GGA-PBEsol run on ScF3 (space group Pm-3m) (remark: doubtful) finished: mean electron mass = 1.55 electron masses
DFT-LDA run on hexagonal Y6RhIn2 (space group P-62m, hexagonal), neutral yttrium antisite on the indium site, 27-site supercell finished: density of states within about 0.4 eV of the Fermi level = 1.335 states/eV per atom
GGA-PBEsol run on monoclinic TlSbF6 (space group C2/m, monoclinic), (100) surface plane, 15.3 Å thick film finished: mean distance to the nearest neighbour = 2.016 Å, distance between the film's outermost nuclei = 15.11 Å, shortest distance between two atoms = 1.879 Å
HSE run on orthorhombic Ir3Co4 (space group Imm2, orthorhombic) (remark: not the ground state) finished: calculated band gap = 0.00 eV
r²SCAN+rVV10 run on rhombohedral Ni2AgSn4 (space group R-3m, rhombohedral), (0001) surface plane, 8.8 Å thick film finished: work function = 4.31 eV
HSE run on tetragonal Sc4FeCo3 (space group I4/mmm, tetragonal) finished: calculated band gap = 0.00 eV
r²SCAN+D3(BJ) run on monoclinic As2O3 (space group P2_1, monoclinic), freestanding sheet, layer number N = 1 finished: electron affinity = 2.12 eV
HSE run on orthorhombic Mn2Pt6Ni (space group Fmmm, orthorhombic), (010) surface plane, 11.3 Å thick film (remark: not the ground state; doubtful) finished: work function = 5.37 eV
LC-ωPBE run on rhombohedral Ca2AgO6I (space group R3, rhombohedral) (remark: doubtful) finished: calculated widest gap near the Fermi level = 8.363 eV
r²SCAN+D3(BJ) run on trigonal BeSe (space group P-3m1, trigonal), arsenic-for-selenium substitution, 1/18 substitution finished: substitution energy = 2.73 eV
rev-vdW-DF2 run on triclinic Ti3Br2Cl4 (space group P1, triclinic) (remark: doubtful: it relaxed to a cell whose proportions differ from the given one's by over 8%) finished: hole mass (harmonic mean over directions) = 1.065 m_e, energy of mixing from TiCl2 and TiBr2 in the R3m structure = 4.639 meV/atom
HSE run on tetragonal Sr3CaS4 (space group P4/mmm, tetragonal) finished: calculated band gap = 3.44 eV
r²SCAN run on PtNiAl3 (space group P3m1), Ir substituting for Pt, 1 in 6 finished: lattice constant a = 4.112 Å, lattice constant c = 5.037 Å, mean distance from the doped site to its 11 nearest neighbours = 2.608 Å, change in volume per atom = -0.148 %
DFT-LDA run on trigonal GaAl5P5As (space group P3m1, trigonal), zinc-for-aluminum substitution (site 4 of 5), 1/20 substitution (remark: doubtful) finished: net spin moment of the cell = 0.333 μB, largest spin moment on one atom = 0.046 μB
HSE03 run on hexagonal Hf5Ge3 (space group P6_3/mcm, hexagonal) finished: density of states within about 0.4 eV of the Fermi level = 0.402 states/eV per atom
HSE run on orthorhombic K2TlBr3 (space group Immm, orthorhombic) finished: lattice constant a = 4.736 Å, lattice constant b = 6.691 Å, lattice constant c = 14.23 Å, density = 3.846 g/cm³, mean distance to the nearest neighbour = 3.336 Å, shortest distance between two atoms = 3.332 Å
GGA-PBEsol run on tetragonal PdSe (space group P4_2/mmc, tetragonal) finished: density of states within about 0.2 eV of the Fermi level = 0.353 states/eV per atom, mean Fermi velocity = 2.448 10⁵ m/s
r²SCAN run on Ag8Sn (space group I4/mmm), Pb substituting for Ag (next to 10 Ag and 2 Sn), 1 in 24 finished: lattice constant a = 8.788 Å, lattice constant c = 4.294 Å, mean distance from the doped site to its 12 nearest neighbours = 3.033 Å, change in volume per atom = 2.690 %
HISS run on monoclinic NbCrS5 (space group P2_1/m, monoclinic) finished: calculated band gap = 0.00 eV
r²SCAN+SOC run on monoclinic K2ZrF6 (space group C2/c, monoclinic), (110) surface plane, 11.3 Å thick film finished: ionization potential = 7.52 eV
r²SCAN run on chalcopyrite AgInS2, niobium-for-silver substitution, 1/8 substitution finished: lattice constant a = 5.919 Å, lattice constant c = 11.39 Å, mean distance from the doped site to its 4 nearest neighbours = 2.383 Å, change in volume per atom = 1.313 %
AM05 run on tetragonal NiCu8 (space group I4/mmm, tetragonal), (001) surface plane, 3.6 Å thick film finished: calculated band gap = 0.00 eV
r²SCAN run on tetragonal YB4 (space group P4/mbm, tetragonal), sulfur-for-boron substitution (site 2 of 3), doped with 6.25% sulfur finished: lattice constant a = 7.167 Å, lattice constant c = 4.101 Å, mean distance from the doped site to its 3 nearest neighbours = 1.892 Å, change in volume per atom = 3.913 %
HSE run on Ge2SSe, neutral vacant selenium site in a sheet, 32-site supercell finished: ionization potential = 4.75 eV
r²SCAN run on orthorhombic MgZn3STe3 (space group Amm2, orthorhombic) finished: lattice constant a = 4.262 Å, lattice constant b = 8.530 Å, lattice constant c = 12.07 Å
PBEsol+D3 run on trigonal SiBiTe3 (space group P-31m, trigonal), freestanding sheet, N = 2 layers finished: ionization potential = 5.12 eV
GGA-PBEsol run on orthorhombic Fe4Co (space group Fmmm, orthorhombic), (010) surface plane, 4.0 Å thick film finished: work function = 4.91 eV
N12 run on Sc2Co2Si (space group C2/m), neutral Co vacancy, 35-atom cell finished: density of states within about 0.4 eV of the Fermi level = 0.975 states/eV per atom
HSE12s run on Ga2AlP3 (space group Cm), neutral Al vacancy (site 1 of 2), 36-atom cell finished: calculated widest gap near the Fermi level = 1.107 eV, net spin moment of the cell = 2.996 μB, largest spin moment on one atom = 0.300 μB
HSE run on tetragonal LaPt2SnP (space group P4/nmm, tetragonal), (110) surface plane, 8.9 Å thick film finished: calculated band gap = 0.00 eV
HSE run on BaCoTe2O8 (space group C2/m) finished: lattice constant a = 8.725 Å, lattice constant b = 5.847 Å, lattice constant c = 7.940 Å, density = 4.763 g/cm³, mean distance to the nearest neighbour = 1.903 Å, β of the conventional cell = 94.11 °
DFT-LDA run on orthorhombic Ca2MnO3 (space group Immm, orthorhombic) (remark: doubtful: the gap is so narrow that the bands may be crossed or inverted) finished: calculated band gap = 0.06 eV